Calculated properties

| compound | symmetry | functional | PBEsol high-frequency dielectric constant |
|---|---|---|---|
| SrCa₃La₂Sb₂O₁₂ | No. 1 | PBEsol, on the structure from r²SCANh | 4.14 |